Computed values

amorphous In-Ga-Zn oxide (In:Ga:Zn = 1:3:6), O atom (bonded to 2 Ga and 1 Zn at 1.84 to 2.02 Å), defect-free, quenched sample 3 by LAK on r2SCAN geometries (remark: such values missed their lab check; a learned potential made the glass) → ¹⁷O quadrupolar coupling constant C_Q 5.01 MHz
amorphous InGaZnO4, O atom (bonded to 1 In, 1 Ga and 2 Zn; to 1 In, 1 Ga and 1 Zn without the defect; 3.53 Å from the defect) at an O vacancy (charge 0; the missing O was bonded to 2 In and 1 Ga; nearest metals In at 1.9 Å, In at 1.9 Å, Ga at 3.0 Å, In at 3.1 Å and Ga at 3.5 Å) by r2SCAN meta-GGA (remark: such values missed their lab check; a learned potential made the glass) → ¹⁷O quadrupolar coupling constant C_Q 3.56 MHz, asymmetry parameter of the nuclear quadrupole interaction 0.23